DFT results

HSE06 gives the H_{i} defect in alpha-quartz O2Si [P3221] (net spin 1 μB at charge 0 and 0 μB at charge -1) (remark: one charge is never the lowest (negative U); one vibration describes it poorly; such values missed their lab check) a Huang–Rhys S of the final charge state 0 after a vertical transition at the geometry of charge state -1 of 70, a ħΩ (charge 0, 0/-1 configuration coordinate) of 33 meV, a Huang–Rhys S of the final charge state -1 after a vertical transition at the geometry of charge state 0 of 40, a ħΩ (charge -1, 0/-1 configuration coordinate) of 63 meV and an emission FWHM at 0 K for hole capture in charge state -1 of 0.72 eV.
r²SCAN gives Se on O's site in InGaZnO4 [P2/m] (with its cations ordered, on the O site with 1 Ga + 3 In neighbours at a mean 2.15 Å, net spin 0 μB at charge +6 and 1 μB at charge +5, in a metastable form at charge +6) (remark: it has rearranged away from the named sites; the same atoms are lower as another defect; one charge is never the lowest (negative U); an unsure charge correction; one vibration describes it poorly; one charge would lose its carrier to a band; from an extrapolated curve; such values missed their lab check) a Huang–Rhys S of the final charge state +6 after a vertical transition at the geometry of charge state +5 of 52 and a Huang–Rhys S of the final charge state +5 after a vertical transition at the geometry of charge state +6 of 83.
HSE06 predicts that Rh on Si's site in beta-Si3N4 [P63/m] (net spin 1 μB at charge -2 and 0 μB at charge -3, in a metastable form at charge -2) (remark: one charge is never the lowest (negative U); the spin is unsure; a lower electronic state was found; one vibration describes it poorly; such values missed their lab check) has a Huang–Rhys S of the final charge state -2 after a vertical transition at the geometry of charge state -3 of 49, a ħΩ (charge -2, -2/-3 configuration coordinate) of 34 meV, a Huang–Rhys S of the final charge state -3 after a vertical transition at the geometry of charge state -2 of 27 and a ħΩ (charge -3, -2/-3 configuration coordinate) of 42 meV.
r²SCAN predicts that the V_{Hf} defect in ferroelectric orthorhombic HfO2 (net spin 0 μB at charge -2 and 1 μB at charge -3, in a metastable form at charge -3) (remark: one charge is never the lowest (negative U); one vibration describes it poorly; from an extrapolated curve; such values missed their lab check) has a Huang–Rhys S of the final charge state -2 after a vertical transition at the geometry of charge state -3 of 22 and a Huang–Rhys S of the final charge state -3 after a vertical transition at the geometry of charge state -2 of 91.
HSE06 gives the V_{N}–H_{i} complex in wurtzite GaN [P63mc] (net spin 0 μB at charge +2 and 1 μB at charge +1) (remark: one charge is never the lowest (negative U); one vibration describes it poorly; from an extrapolated curve; such values missed their lab check) a Huang–Rhys S of the final charge state +1 after a vertical transition at the geometry of charge state +2 of 23.
r²SCAN gives Rh on Zr's site in monoclinic ZrO2 [P21/c] (net spin 1 μB at charge -4 and 0 μB at charge -5, in a metastable form at charge -4) (remark: one charge is never the lowest (negative U); it has rearranged away from the named sites; a lower electronic state was found; one vibration describes it poorly; such values missed their lab check) a Huang–Rhys S of the final charge state -4 after a vertical transition at the geometry of charge state -5 of 54, a ħΩ (charge -4, -4/-5 configuration coordinate) of 15 meV, a Huang–Rhys S of the final charge state -5 after a vertical transition at the geometry of charge state -4 of 68 and a ħΩ (charge -5, -4/-5 configuration coordinate) of 19 meV.
HISS gives the H_{i} defect in alpha-Al2O3 (net spin 0 μB at charge +1 and 1 μB at charge 0) (remark: one charge is never the lowest (negative U); one vibration describes it poorly; such values missed their lab check) a Huang–Rhys S of the final charge state +1 after a vertical transition at the geometry of charge state 0 of 28, a ħΩ (charge +1, +1/0 configuration coordinate) of 175 meV and a ħΩ (charge 0, +1/0 configuration coordinate) of 75 meV.
HSE06 gives C on Si's site next to interstitial Cu in diamond cubic Si [Fd-3m] (net spin 1 μB at charge 0 and 0 μB at charge -1, in a metastable form at charge 0) (remark: one charge is never the lowest (negative U); the pair isn't bound at some charges; one vibration describes it poorly; such values missed their lab check) a Huang–Rhys S of the final charge state 0 after a vertical transition at the geometry of charge state -1 of 36, a ħΩ (charge 0, 0/-1 configuration coordinate) of 9 meV, a Huang–Rhys S of the final charge state -1 after a vertical transition at the geometry of charge state 0 of 38, a ħΩ (charge -1, 0/-1 configuration coordinate) of 12 meV and an emission FWHM at 0 K for hole capture in charge state -1 of 0.07 eV.